HSE06 ΔSCF on r2SCAN+rVV10 geometries gives a surface Zn atom (bonded to 3 O, and to O of the adsorbate; 1.5 Å below the adsorbate-free surface's top heavy atom) beside the adsorbed product of the step O-ZnMe* + H2O → O-Zn(OH)* + CH4 (earlier: ZnMe2 binds at O-H and loses Me as CH4) on (0001)-oriented wurtzite-phase ZnO, surface-hydroxylated to 5.6 bridging OH groups/nm² (adsorbed at an areal density of 0.92/nm²) (remark: its lab check passed, but had no case like this; the slab has an unscreened polarization field; the slab's own field lowers the top's lines by roughly 0.2 eV against the substrate's; the product may have lower forms) a Zn 2p3/2 relative binding energy (substrate line set to zero) of 0.09 eV.